Beryllium at an interstitial site paired with a lithium substitutional on gallium in alpha-GaN (charge +1, spin 1/2, about Cs symmetry, nucleus: Ga with 4 N at 1.94 to 1.95 Å, 4.73 Å from the atom with the most spin, mean of 2 alike) was studied in HSE06 (remark: the isotropic part lacks core polarization), where its isotropic hf interaction constant a of ⁶⁹Ga equals -5.77 MHz and its b(⁶⁹Ga) (axial hf term, A∥ = a + 2b) equals 2.18 MHz.